First-principles data

## Ag₂Se (space group C2/m), treated as non-magnetic
hybrid DFT (HSE06) results
theoretical least direct gap: 2.21 eV
density: 6.22 g/cm³
lab value: Ag2Se (P212121): band gap 0.08 eV (293 K); Ag2Se (orthorhombic, P212121): density 8.2 g/cm³

## CaY₂S₄ (space group I4̄m2)
r2SCAN+rVV10 results
density: 3.37 g/cm³
energy above competing phases: 83 meV/atom
cohesive energy: 5.68 eV/atom
lab value: CaY2S4 (Yb3S4 type, Pnma): density 3.48 g/cm³ (low-temperature modification, X-ray)

## Fe2SiO4 (space group I-42d)
hybrid DFT (HSE06) results
theoretical band gap: 2.85 eV

## Cr₂Mo₂N₃ (space group P3̄m1)
hybrid DFT (HSE06) results
theoretical band gap: 0.00 eV